Simulation summary

When the reaction Hf(MeCp)2Me2 → C14H19Hf* + H* (by C-H scission; Hf(MeCp)2Me2 = dimethylbis(methylcyclopentadienyl)hafnium) at a full inhibitor layer of butanethiol (bound by BuSH → C4H9S* + ½ H2; 5.7 per nm²), less one molecule per cell, on clean Ru(0001) surface (1.57 nm² periodic slab, gas held at 10 Pa) is calculated with transition-state theory on optB88-vdW//r2SCAN+rVV10 (remark: not checked against measurements; with estimated vibrations), the Arrhenius activation energy of the reaction from the adsorbed state (250 °C) is 1.75 eV, the log10 of the rate constant of the reaction from the adsorbed state in s⁻¹ (250 °C) is -5.6, the log10 of the reverse rate constant in s⁻¹ (250 °C) is 6.6 and the log10 of the reaction probability per collision (250 °C) is -16.0. When the reaction SiMe3(NMe2) → SiMe3* + NMe2* (opening one of the surface's Si-O bonds; SiMe3(NMe2) = (dimethylamino)trimethylsilane) on (101)-oriented α-cristobalite SiO₂ capped with 4.9 OCH₃ per nm² of surface (1.63 nm² periodic slab, gas held at 10 Pa) is calculated with transition-state theory on r2SCAN+rVV10 (remark: this method missed its lab check on sticking probabilities; a higher saddle may lie on the way; a lower, reacted state exists; an unconfirmed saddle; from a constrained structure, not a true saddle; with estimated vibrations), the log10 of the prefactor of the reaction from the adsorbed state in s⁻¹ (250 °C) is 8.4 and the log10 of the rate constant of the reaction from the adsorbed state in s⁻¹ (250 °C) is -20.4. When tetrakis(dimethylamido)hafnium adsorbed on hydroxylated rutile SnO₂(110), with 4.7 terminal OH and 4.7 bridging OH per nm² (1.29 nm² periodic slab, gas held at 10 Pa) is calculated with transition-state theory on r2SCAN+rVV10 (remark: not checked against measurements; a lower, reacted state exists; an electron probably moves on adsorption; sensitive to the slab's thickness), the log10 of the equilibrium fractional coverage by the intact molecule, ignoring reactions (250 °C) is -5.8. We ran transition-state theory on ωB97M-V//r2SCAN+rVV10 on the reaction O-H* + Y(MeCp)3 → O-Y(MeCp)2* + MeCpH (Y(MeCp)3 = tris(methylcyclopentadienyl)yttrium) at a full inhibitor layer of butanethiol (bound by BuSH + OH* → C4H9S* + H2O; 3.3 per nm²), less one molecule per cell, on amorphous HfO₂ with 6.7 OH/nm² (1.19 nm² periodic slab, gas held at 10 Pa) (remark: not checked against measurements; one patch of a glass that a learned potential made; the separated products may be too high; with estimated vibrations) and found that its Arrhenius activation energy of desorption of the gaseous product (250 °C) is 0.92 eV and its log10 of the rate constant of desorption of the gaseous product in s⁻¹ (250 °C) is 8.2. We ran r2SCAN+rVV10 on the reaction O-H* + Hf(MeCp)2Me2 → O-Hf(MeCp)2Me* + CH4 (Hf(MeCp)2Me2 = dimethylbis(methylcyclopentadienyl)hafnium) on TiN(111), with a full layer of O in the places of the next N, and H on one O in three (1.62 nm² cell) and found that its lower bound on the transition state's imaginary frequency is 1025 cm-1 and its zero-point correction to the transition-state energy (relative to the separated reactants) is -0.07 eV. We ran transition-state theory on r2SCAN+rVV10 on the reaction Ru(acac)2(CO)2 → Ru(acac)(CO)2* + acac* (Ru(acac)2(CO)2 = bis(acetylacetonato)dicarbonylruthenium) on monoclinic ZrO₂(-111), hydroxylated (4.5 bridging OH per nm²) (1.33 nm² periodic slab, gas held at 10 Pa) (remark: this method missed its lab check on sticking probabilities; a higher saddle may lie on the way; crowded by its periodic images; includes a rearrangement of the surface; the adsorbed molecule has a nearly broken bond) and found that its Arrhenius activation energy of the reaction from the adsorbed state (250 °C) is 1.43 eV, its log10 of the prefactor of the reaction from the adsorbed state in s⁻¹ (250 °C) is 14.0, its log10 of the rate constant of the reaction from the adsorbed state in s⁻¹ (250 °C) is 0.3 and its log10 of the forward rate per site in s⁻¹, ignoring the reverse reaction (250 °C) is 0.3. We ran rev-vdW-DF2//r2SCAN+rVV10 on the reaction HfCp2Me2 → HfC11H13* + CH3* (HfCp2Me2 = bis(cyclopentadienyl)dimethylhafnium) at a full inhibitor layer of pyridine (bound by pyridine → C5H4N* + ½ H2; 4.7 per nm²), less one molecule per cell, on clean Cu(111) surface (1.48 nm² of surface per supercell) (remark: not checked against measurements; a surface atom is drawn up, over an unknown barrier; from a constrained structure, not a true saddle) and found that its transition-state energy (relative to the separated reactants) is 3.24 eV, its activation barrier (from the adsorbed state) is 3.84 eV and its shift of the transition-state energy by the inhibitor (inhibited less uninhibited surface, each at its best site) is 3.18 eV. We ran transition-state theory on rev-vdW-DF2//r2SCAN+rVV10 on the reaction Si-H* + Hf(NEtMe)4 → Si-Hf(NEtMe)3* + HNEtMe (Hf(NEtMe)4 = tetrakis(ethylmethylamido)hafnium) on Si(110), with one H on each top Si atom (1.25 nm² cell, gas at 10 Pa) (remark: this method missed its lab check on sticking probabilities; a higher saddle may lie on the way) and found that its log10 of the reaction probability per collision (250 °C) is -7.4. We ran r2SCAN+rVV10 on H2 adsorbed on amorphous Al₂O₃ (7.2 OH per nm²) after chemisorption of cyclopentadienylcobalt dicarbonyl as O-Co(CO)₂* at O-H* sites with release of CpH (1.11 nm² of surface per supercell) (remark: not checked against measurements; one patch of a glass that a learned potential made; the slab has a lower form) and found that its molecular adsorption energy (negative if bound) is -0.11 eV. When the reaction Si(OH)(OtBu)3 → Si(OH)(OtBu)2* + OtBu* (Si(OH)(OtBu)3 = tris(tert-butoxy)(hydroxy)silane) at a full inhibitor layer of (dimethylamino)trimethylsilane (bound by SiMe3(NMe2) → SiC5H14N* + ½ H2; 2.0 per nm²) on bare Mo(110) (1.54 nm² cell) is calculated with rev-vdW-DF2//r2SCAN+rVV10 (remark: not checked against measurements; a higher saddle may lie on the way; from a constrained structure, not a true saddle; the inhibitors move aside, over an unknown barrier), the transition-state energy (relative to the separated reactants) is 3.05 eV, the activation barrier (from the adsorbed state) is 3.70 eV and the shift of the transition-state energy by the inhibitor (inhibited less uninhibited surface, each at its best site) is 4.45 eV. We ran r2SCAN+rVV10 on the reaction HfCl4 → HfCl3* + Cl* at a full inhibitor layer of phenylphosphonic acid (bound by PhPO3H2 → PC6H6O3* + ½ H2; 2.0 per nm²), less one molecule per cell, on clean W(110) surface (1.48 nm² of surface per supercell) (remark: not checked against measurements; other bonds change too) and found that its transition-state energy (relative to the separated reactants) is -3.62 eV, its shift of the transition-state energy by the inhibitor (inhibited less uninhibited surface, each at its best site) is -0.60 eV and its reaction energy (from the separated reactants to the adsorbed products) is -3.70 eV. We ran transition-state theory on HSE06-D3(BJ)//r2SCAN+rVV10 on the reaction Ru(dmpd)* + H2 → RuH(dmpd)* + H* (with that H on an atom that held the fragment) on β-Si3N4(0001) with 6.0 OH and 6.0 NH per nm², carrying the product of O-H* + Ru(dmpd)2 → O-Ru(dmpd)* + Hdmpd (1.50 nm² periodic slab, gas held at 10 Pa) (remark: not checked against measurements; the precursor's own reaction is doubtful; the slab has a lower form) and found that its log10 of the rate constant of the reaction from the adsorbed state in s⁻¹ (250 °C) is 7.6. We ran transition-state theory on optB88-vdW//r2SCAN+rVV10 on the reaction C2H3O2* + H2O → AcOH + OH* at a full inhibitor layer of acetic acid (bound by AcOH → C2H3O2* + ½ H2; 6.8 per nm²) on clean Co(0001) surface (1.47 nm² periodic slab, gas held at 10 Pa) (remark: r2SCAN+rVV10 missed its lab check on layers' densities and losses; an upper limit; from a constrained structure, not a true saddle; other bonds change too; with estimated vibrations) and found that its log10 of the net rate per site in s⁻¹, ignoring competing reactions (150 °C) is 2.2, its log10 of the net rate per site in s⁻¹, ignoring competing reactions (250 °C) is 2.4, its log10 of the net rate per site in s⁻¹, ignoring competing reactions (350 °C) is 2.5 and its log10 of the net rate per site in s⁻¹, ignoring competing reactions (450 °C) is 2.7.